First-principles data

amorphous 55.7ZnO·30.9GeO2·10.3SiO2·3.1Ga2O3 by r2SCAN+rVV10 (remark: a learned potential made the glass) -> mass density 4.731 g/cm^3, Young's modulus 80.0 GPa, ⟨CN_cation⟩ 4.35, mean bond length 1.890 Å, per-atom formation energy -1.84 eV per atom
amorphous As40Te48Se12 by r2SCAN+rVV10 (remark: a learned potential made the glass) -> mass density 5.256 g/cm^3, Young's modulus 19.8 GPa, mean coordination 2.48, mean bond length 2.618 Å, per-atom formation energy 0.0923 eV per atom
amorphous Zn42Ge30W20In8 oxide by r2SCAN+rVV10 (remark: a learned potential made the glass) -> mass density 5.580 g/cm^3, Young's modulus 65.9 GPa, ⟨CN_cation⟩ 4.60, mean bond length 1.914 Å, per-atom formation energy -1.84 eV per atom
Ni50W10Ta6B34 glass by r2SCAN (remark: a learned potential made the glass) -> mass density 10.42 g/cm^3, mean coordination 11.4, mean bond length 2.394 Å, per-atom formation energy -0.149 eV per atom
amorphous Ga8Te56Se36 by r2SCAN+rVV10 (remark: a learned potential made the glass) -> mass density 5.258 g/cm^3, Young's modulus 18.1 GPa, mean coordination 2.36, mean bond length 2.634 Å, per-atom formation energy -0.0254 eV per atom
amorphous Fe77B18Ni5 by r2SCAN (remark: a learned potential made the glass) -> mass density 7.436 g/cm^3, mean coordination 12.3, mean bond length 2.479 Å, per-atom formation energy 0.0335 eV per atom
amorphous Si0.8La0.2O1.382N0.345 by r2SCAN+rVV10 (remark: a learned potential made the glass) -> mass density 3.435 g/cm^3, Young's modulus 87.9 GPa, ⟨CN_cation⟩ 4.57, mean bond length 1.921 Å, per-atom formation energy -2.70 eV per atom
amorphous 23.4Al2O3·22.6La2O3·36.5SiO2·17.5ZrO2 by r2SCAN+rVV10 (remark: a learned potential made the glass) -> mass density 4.413 g/cm^3, Young's modulus 90.9 GPa, ⟨CN_cation⟩ 5.33, mean bond length 2.099 Å, per-atom formation energy -3.41 eV per atom
amorphous Ge22Te28Se50 by r2SCAN+rVV10 (remark: a learned potential made the glass) -> mass density 4.627 g/cm^3, Young's modulus 14.6 GPa, mean coordination 2.47, mean bond length 2.477 Å, per-atom formation energy -0.0936 eV per atom
amorphous 80.9SiO2·12.4B2O3·6.7MgO by r2SCAN+rVV10 (remark: a learned potential made the glass) -> mass density 2.172 g/cm^3, Young's modulus 55.8 GPa, ⟨CN_cation⟩ 3.81, mean bond length 1.601 Å, per-atom formation energy -2.87 eV per atom
amorphous 57.1SiO2·25.7Y2O3·17.1Al2O3 by r2SCAN+rVV10 (remark: a learned potential made the glass) -> mass density 3.685 g/cm^3, Young's modulus 99.9 GPa, ⟨CN_cation⟩ 5.03, mean bond length 1.992 Å, per-atom formation energy -3.37 eV per atom
amorphous 42.9Al2O3·27.1MgO·21.4SiO2·8.6TiO2 by a learned potential -> mass density 2.845 g/cm^3, number density 82.62 atoms/nm³, ⟨CN_cation⟩ 4.464